DFT results

According to r2SCAN, a nitrogen interstitial (N_{i}) in W2C (P-31m, #162) (energetically preferred kick-out site, N on the C site with the C atom pushed off-lattice, N coordinated by 6 W, NH3 as N source, H2 as by-product) (remark: not checked against measurements; the lowest interstitial has a host atom off its site, which may take a high barrier to reach; in the undisturbed crystal it would dissolve less, bind to vacancies more strongly and perhaps move faster) has an energy of solution ΔE_sol (ZPE not included) of 1.94 eV and a ZPE-corrected solution energy of 1.52 eV.

At the r2SCAN level, Ni interstitial in a-HfAl2O5 (total charge -1, EF halfway between the band edges, sample mean over cells with the metal at each cell's lowest-energy site) (remark: not checked against measurements; a learned potential made the glass; the glass settled further in some cells) shows a dissolution energy relative to bulk Ni of 3.32 eV and a solution energy relative to a free Ni atom of -1.27 eV.

At the r2SCAN level, a bismuth substitutional on tantalum (Bi_{Ta}) in Ta4N5 (I4/m, #87) (remark: not checked against measurements) shows a solution energy of Bi relative to bulk Bi and bulk Ta of 7.74 eV.

According to PBEsol on rescaled r²SCAN geometries, iodine trapped by the tantalum vacancy in TaN (P-6m2, #187) (I coordination: 6 N + 8 Ta, incl. E_f of the Ta vacancy, μ_I from I2(g), μ_Ta from elemental Ta) (remark: not checked against measurements) has an energy of solution ΔE_sol (ZPE not included) of 8.15 eV and a dissolution energy with r2SCAN zero-point correction of 8.18 eV.

At the PBEsol on r²SCAN geometries level, V on Hf's site in Hf (P63/mmc) (remark: not checked against measurements) shows a dissolution energy of V, referenced to bulk V of 1.08 eV.

At the optB86b-vdW on r²SCAN geometries level, an iron interstitial (Fe_{i}) in NiSi2 (Fm-3m, #225) (remark: not checked against measurements; it pushes an atom of Ni off its site) shows a dissolution energy of Fe, referenced to bulk Fe of 0.10 eV.

According to PBEsol on r²SCAN geometries, a ruthenium substitutional on silicon (Ru_{Si}) in Ni3Si (Pm-3m, #221) (remark: not checked against measurements) has a solution energy of Ru relative to bulk Ru and bulk Si of 3.48 eV.

According to DD-PBE0 on r²SCAN geometries, Mg interstitial in a-Si4O5N2 (total charge +2, EF halfway between the band edges, sample mean over cells with the metal at each cell's lowest-energy site) (remark: not checked against measurements; a learned potential made the glass) has a solution energy relative to a free Mg atom of -1.56 eV.

According to RPBE on r²SCAN geometries, a tin substitutional on hafnium (Sn_{Hf}) in HfC (Fm-3m, #225) (remark: not checked against measurements) has a solution energy of Sn relative to bulk Sn and bulk Hf of 5.89 eV.

According to RPBE on r²SCAN geometries, a vanadium substitutional on zirconium in ZrB2 (P6/mmm, #191) (element-rich limits at μi = μi(pure element) or where a vacancy formation energy reaches zero, other compounds neglected) (remark: not checked against measurements; may not be converged with the cell's size) has a solution energy of V under Zr-rich conditions, relative to bulk V of 1.76 eV and a solution energy of V under B-rich conditions, relative to bulk V of -1.23 eV.

At the r2SCAN level, a helium interstitial (He_{i}) in Ta (P4_2/mnm, #136) (lowest-energy site, He coordinated by 4 Ta, relative to He gas) (remark: not checked against measurements) shows an energy of solution ΔE_sol (ZPE not included) of 3.15 eV and a ZPE-corrected solution energy of 3.24 eV.

According to r2SCAN, an argon interstitial (Ar_{i}) in RuSi (Pm-3m, #221) (Ar replaces Si and the displaced Si goes off-lattice (lowest-energy site), 8 Ru/7 Si neighbours, vs. Ar gas) (remark: not checked against measurements; the small cell strains the interstitial, raising its energy) has an energy of solution ΔE_sol (ZPE not included) of 13.48 eV and a ZPE-corrected solution energy of 13.54 eV.

At the r2SCAN level, a tin substitutional on carbon (Sn_{C}) in V2AlC (P6_3/mmc, #194) (remark: not checked against measurements) shows a dissolution energy of Sn with bulk Sn and diamond as reference states of 9.04 eV.

At the RPBE on r²SCAN geometries level, an iridium substitutional on nitrogen (Ir_{N}) in Ti2CN (I4_1/amd, #141) (alloy with an ordered atomic arrangement) (remark: not checked against measurements) shows a solution energy of Ir relative to bulk Ir and N2 of 6.97 eV.

At the PBEsol on rescaled r²SCAN geometries level, chlorine trapped by the molybdenum vacancy in MoN (Pnma, #62) (V_Mo-trapped Cl, 5 Mo/6 N coordination, host N relaxed away from lattice sites, V_Mo formation counted, Cl delivered by HCl with H2 evolved, pure Mo reference) (remark: not checked against measurements; the defect's cell may have distorted, which slightly raises its energy) shows an energy of solution ΔE_sol (ZPE not included) of 6.12 eV and a dissolution energy with r2SCAN zero-point correction of 6.13 eV.

At the r²SCAN+rVV10 on rescaled r²SCAN geometries level, a boron interstitial (B_{i}) in VC (Fm-3m, #225) (lowest-energy site, B coordinated by 4 C and 4 V, referenced to α-rhombohedral B) (remark: not checked against measurements; run without spin, though r2SCAN would give the crystal moments) shows an energy of solution ΔE_sol (ZPE not included) of 1.80 eV.

At the PBEsol on r²SCAN geometries level, a lithium substitutional on aluminum (Li_{Al}) in PtAl2 (Fm-3m, #225) (remark: not checked against measurements) shows a solution energy of Li relative to bulk Li and bulk Al of 0.89 eV.

At the r2SCAN level, a lithium substitutional on silicon (Li_{Si}) in Ti3SiC2 (P6_3/mmc, #194) (remark: not checked against measurements) shows a solution energy of Li relative to bulk Li and bulk Si of 1.33 eV.

According to r2SCAN, a tantalum substitutional on silicon (Ta_{Si}) in Mo3Si (Pm-3n, #223) (element-rich limits at μi = μi(pure element) or where a vacancy formation energy reaches zero, other compounds neglected) (remark: not checked against measurements) has a solution energy of Ta under Mo-rich conditions, relative to bulk Ta of 0.67 eV and a solution energy of Ta under Si-rich conditions, relative to bulk Ta of 2.00 eV.

At the optB86b-vdW on r²SCAN geometries level, a silicon substitutional on oxygen (Si_{O}) in IrO2 (P4_2/mnm, #136) (element-rich limits at μi = μi(pure element) or where a vacancy formation energy reaches zero, other compounds neglected) (remark: not checked against measurements) shows a solution energy of Si under Ir-rich conditions, relative to bulk Si of 2.12 eV and a solution energy of Si under O-rich conditions, relative to bulk Si of 3.54 eV.

At the rev-vdW-DF2 on r²SCAN+rVV10 geometries level, one H2O molecule in vitreous MgAl2O4 (site of lowest insertion energy in one supercell, nearest atom of the unperturbed glass 1.96 Å from its center, tightest contact H–O 1.49 Å) (remark: not checked against measurements; a learned potential made the glass; for the intact gas, which may also react with the glass) shows an insertion energy (from the gas phase, negative when bound) of -0.29 eV.

At the r²SCAN+rVV10 on r²SCAN geometries level, an interstitial Zr atom in amorphous hydrogenated silicon nitride, a-SiN:H, containing 20 at.% H (total charge +4, EF halfway between the band edges, sample mean over cells with the metal at each cell's lowest-energy site) (remark: not checked against measurements; the glass is a bond-switching model) shows a dissolution energy relative to bulk Zr of 3.87 eV and a solution energy relative to a free Zr atom of -2.09 eV.

At the PBE0-D3(BJ) on r²SCAN+rVV10 geometries level, one N2 molecule in amorphous MgSiO3 (at one cell's lowest site, centred 2.5 Å from the nearest atom of the undisturbed glass, closest contact N to Mg 2.44 Å) (remark: not checked against measurements; a learned potential made the glass; bonds of the glass change) shows an insertion energy (from the gas phase, negative when bound) of 0.05 eV.

According to r2SCAN, a bismuth substitutional on carbon (Bi_{C}) in Mo2C (Pbcn, #60) (remark: not checked against measurements) has a dissolution energy of Bi with bulk Bi and diamond as reference states of 8.93 eV.

At the optB86b-vdW on r²SCAN geometries level, a substitutional lanthanum atom (La_{Os}) in Os (P6_3/mmc, #194) (remark: not checked against measurements; may not be converged with the cell's size) shows a dissolution energy of La, referenced to bulk La of 4.29 eV.

According to optB86b-vdW on r²SCAN geometries, interstitial Nb in ZrN (Fm-3m) (remark: not checked against measurements) has a dissolution energy of Nb, referenced to bulk Nb of 10.12 eV.

According to r²SCAN+rVV10 on rescaled r²SCAN geometries, N trapped at a vacancy of Ti in TiSi2 (Cmcm) (N next to 3 Si and 1 Ti, including the vacancy's formation, N taken from N2 gas, removed Ti referred to the pure element) (remark: not checked against measurements) has an energy of solution ΔE_sol (ZPE not included) of 2.94 eV and a dissolution energy with r2SCAN zero-point correction of 2.98 eV.

According to r²SCAN+rVV10, one triplet O2 molecule in vitreous SnO2 (most stable site in a single supercell, center 2.16 Å from the nearest unperturbed host atom, shortest guest–host distance d(O–O) = 2.27 Å) (remark: not checked against measurements; a learned potential made the glass; the search can miss sites where the gas takes an electron or reacts) has an insertion energy (from the gas phase, negative when bound) of 1.66 eV and a zero-point correction to the dissolution energy of 0.07 eV.

According to optB86b-vdW on r²SCAN geometries, Al on Si's site in TiSi (Pnma) (rich limits set by the pure elements or spontaneous vacancies, ignoring other compounds) (remark: not checked against measurements) has a solution energy of Al under Ti-rich conditions, relative to bulk Al of -0.66 eV and a solution energy of Al under Si-rich conditions, relative to bulk Al of 0.89 eV.

According to RPBE on r²SCAN geometries, a scandium substitutional on ruthenium (Sc_{Ru}) in Ru2Al3 (I4/mmm, #139) (element-rich limits at μi = μi(pure element) or where a vacancy formation energy reaches zero, other compounds neglected) (remark: not checked against measurements) has a solution energy of Sc under Ru-rich conditions, relative to bulk Sc of 1.30 eV and a solution energy of Sc under Al-rich conditions, relative to bulk Sc of -0.38 eV.

According to r2SCAN, P trapped at a vacancy of Al in RhAl (Pm-3m) (P next to 8 Rh and 6 Al, including the vacancy's formation, P taken from PH3 with release of H2, removed Al referred to the pure element) (remark: not checked against measurements) has an energy of solution ΔE_sol (ZPE not included) of 2.82 eV and a ZPE-corrected solution energy of 2.62 eV.

According to PBEsol on r²SCAN geometries, Mg interstitial in a-W4N (inserted into the largest voids, then relaxed, average over sites) (remark: not checked against measurements; a learned potential made the glass; the glass settled further at some sites) has a dissolution energy relative to bulk Mg of 1.28 eV.